InGaZnO₄ (amorphous), Zn atom (bonded to 4 O; to 5 O without the defect; 2.44 Å from the defect) at an O vacancy holding one H (charge +1; as H on metal; the missing O was bonded to 2 Ga and 1 Zn; nearest metals Ga at 1.9 Å, Zn at 2.4 Å, Ga at 2.9 Å, Ga at 3.0 Å and In at 3.5 Å) by r2SCAN (remark: such values missed their lab check; a learned potential made the glass) → ⁶⁷Zn quadrupolar coupling constant C_Q 26.7 MHz, electric-field-gradient (EFG) asymmetry η 0.16